## intermetallic La₃AgIn₃ (space group No. 12)
r2SCAN results
mean Bader effective charge QB of La: 1.36 e
mean Bader effective charge QB of Ag: -0.88 e
mean Bader effective charge QB of In: -1.07 e

## Zn₂TiWO₆ (zinc titanium tungsten oxide) (space group No. 146)
r2SCAN+U results
mean Bader effective charge QB of Zn: 1.35 e
mean Bader effective charge QB of Ti: 2.40 e
mean Bader effective charge QB of W: 2.54 e
mean Bader effective charge QB of O: -1.27 e

## C5H9N2O8Tm (space group C2221)
r2SCAN+rVV10 results
mean Bader effective charge QB of N: -1.35 e
mean Bader effective charge QB of H: 0.28 e
mean Bader effective charge QB of Tm: 2.34 e
mean Bader effective charge QB of C: 1.64 e
mean Bader effective charge QB of O: -1.29 e

## Li4Ba (space group P63/mmc)
r2SCAN results
mean Bader effective charge QB of Li: 0.81 e
mean Bader effective charge QB of Ba: 0.81 e

## LiCd₂InSe₄ (lithium cadmium indium selenide) (space group No. 8)
r2SCAN+rVV10 results
mean Bader effective charge QB of Li: 0.88 e
mean Bader effective charge QB of Cd: 0.80 e
mean Bader effective charge QB of In: 1.17 e
mean Bader effective charge QB of Se: -0.91 e

## LiLuCu₂As₂ (lithium lutetium copper arsenide) (space group No. 164)
r2SCAN results
mean Bader effective charge QB of Li: 0.86 e
mean Bader effective charge QB of Lu: 1.76 e
mean Bader effective charge QB of Cu: -0.01 e
mean Bader effective charge QB of As: -1.30 e

## intermetallic PdPtAuSn (space group No. 119)
r2SCAN results
mean Bader effective charge QB of Pd: -0.16 e
mean Bader effective charge QB of Pt: -0.55 e
mean Bader effective charge QB of Au: -0.28 e
mean Bader effective charge QB of Sn: 0.99 e

## Y3Ag4InS8 (space group R-3m)
r2SCAN+rVV10 results
mean Bader effective charge QB of Ag: 0.50 e
mean Bader effective charge QB of Y: 2.02 e
mean Bader effective charge QB of In: 1.40 e
mean Bader effective charge QB of S: -1.19 e

## Sc₂V₃Ge₄ (scandium vanadium germanide) (space group No. 14)
r2SCAN results
mean Bader effective charge QB of Sc: 1.50 e
mean Bader effective charge QB of V: 0.84 e
mean Bader effective charge QB of Ge: -1.38 e

## La₂Rh₃ZnGe₄ (lanthanum rhodium zinc germanide) (space group No. 115)
r2SCAN results
mean Bader effective charge QB of La: 1.58 e
mean Bader effective charge QB of Rh: -0.89 e
mean Bader effective charge QB of Zn: 0.13 e
mean Bader effective charge QB of Ge: -0.16 e

## intermetallic Ca₃Co₂Ga₃ (space group No. 12)
r2SCAN results
mean Bader effective charge QB of Ca: 1.33 e
mean Bader effective charge QB of Co: -0.68 e
mean Bader effective charge QB of Ga: -0.87 e

## Pd5CuAg2 (space group I4/mmm)
r2SCAN results
mean Bader effective charge QB of Pd: -0.11 e
mean Bader effective charge QB of Cu: 0.28 e
mean Bader effective charge QB of Ag: 0.14 e

## C₁₀H₁₆O₄ (space group No. 4)
r2SCAN+rVV10 results
mean Bader effective charge QB of C: 0.30 e
mean Bader effective charge QB of H: 0.11 e
mean Bader effective charge QB of O: -1.20 e

## Ra2GaGeN (space group P21/m)
r2SCAN+rVV10 results
mean Bader effective charge QB of Ra: 1.34 e
mean Bader effective charge QB of Ga: 0.31 e
mean Bader effective charge QB of Ge: -1.25 e
mean Bader effective charge QB of N: -1.74 e

## CoRu₂B₂ (cobalt ruthenium boride) (space group No. 127)
r2SCAN results
mean Bader effective charge QB of Co: 0.19 e
mean Bader effective charge QB of Ru: 0.15 e
mean Bader effective charge QB of B: -0.24 e

## PdF2-type NiF2 (space group Pa-3)
r2SCAN+U results
mean Bader effective charge QB of Ni: 1.51 e
mean Bader effective charge QB of F: -0.76 e

## V₂OF₄ (space group No. 15)
r2SCAN+U results
mean Bader effective charge QB of V: 2.01 e
mean Bader effective charge QB of O: -0.97 e
mean Bader effective charge QB of F: -0.76 e

## C₂₂H₁₂S (space group No. 4)
r2SCAN+rVV10 results
mean Bader effective charge QB of C: -0.03 e
mean Bader effective charge QB of H: 0.04 e
mean Bader effective charge QB of S: 0.20 e

## intermetallic YPt₄GaAl₂ (space group No. 166)
r2SCAN results
mean Bader effective charge QB of Y: 1.88 e
mean Bader effective charge QB of Pt: -1.72 e
mean Bader effective charge QB of Ga: 0.91 e
mean Bader effective charge QB of Al: 2.05 e

## NaInSnBr₄ (sodium indium tin bromide) (space group No. 11)
r2SCAN+rVV10 results
mean Bader effective charge QB of Na: 0.86 e
mean Bader effective charge QB of In: 0.73 e
mean Bader effective charge QB of Sn: 1.15 e
mean Bader effective charge QB of Br: -0.69 e

## La₄RuCl₅ (lanthanum ruthenium chloride) (space group No. 12)
r2SCAN+rVV10 results
mean Bader effective charge QB of La: 1.54 e
mean Bader effective charge QB of Ru: -2.13 e
mean Bader effective charge QB of Cl: -0.80 e

## GeSb₂Se₄ (space group No. 166)
r2SCAN+rVV10 results
mean Bader effective charge QB of Ge: 0.72 e
mean Bader effective charge QB of Sb: 0.97 e
mean Bader effective charge QB of Se: -0.67 e

## α-Sn₂Bi₂O₇ (space group No. 9)
r2SCAN results
mean Bader effective charge QB of Bi: 1.97 e
mean Bader effective charge QB of Sn: 2.60 e
mean Bader effective charge QB of O: -1.30 e

## La₃RhGe (lanthanum rhodium germanide) (space group No. 62)
r2SCAN results
mean Bader effective charge QB of La: 1.19 e
mean Bader effective charge QB of Rh: -1.74 e
mean Bader effective charge QB of Ge: -1.83 e

## PbHgBr4 (space group C2/m)
r2SCAN+rVV10 results
mean Bader effective charge QB of Pb: 1.18 e
mean Bader effective charge QB of Hg: 0.77 e
mean Bader effective charge QB of Br: -0.49 e

## intermetallic Sc₅Sn₄ (space group No. 193)
r2SCAN results
mean Bader effective charge QB of Sc: 1.39 e
mean Bader effective charge QB of Sn: -1.73 e

## TmRuGe (thulium ruthenium germanide) (space group No. 62)
r2SCAN results
mean Bader effective charge QB of Tm: 1.56 e
mean Bader effective charge QB of Ru: -1.03 e
mean Bader effective charge QB of Ge: -0.53 e

## intermetallic La₂TiAu₃Al₄ (space group No. 115)
r2SCAN results
mean Bader effective charge QB of La: 1.53 e
mean Bader effective charge QB of Ti: 0.88 e
mean Bader effective charge QB of Au: -2.70 e
mean Bader effective charge QB of Al: 1.04 e

## Dy₂ZnS₄ (dysprosium zinc sulfide) (space group No. 62)
r2SCAN results
mean Bader effective charge QB of Dy: 2.01 e
mean Bader effective charge QB of Zn: 0.95 e
mean Bader effective charge QB of S: -1.24 e

## Ba₄LaBi₃O₁₂ (barium lanthanum bismuth oxide) (space group No. 229)
r2SCAN results
mean Bader effective charge QB of Ba: 1.62 e
mean Bader effective charge QB of La: 2.08 e
mean Bader effective charge QB of Bi: 2.32 e
mean Bader effective charge QB of O: -1.29 e

## Fe₂TaTe₃ (iron tantalum telluride) (space group No. 11)
r2SCAN+rVV10 results
mean Bader effective charge QB of Fe: 0.22 e
mean Bader effective charge QB of Ta: 1.20 e
mean Bader effective charge QB of Te: -0.55 e

## half-Heusler CoNbSb (space group No. 216)
r2SCAN results
mean Bader effective charge QB of Nb: 1.09 e
mean Bader effective charge QB of Co: -0.70 e
mean Bader effective charge QB of Sb: -0.39 e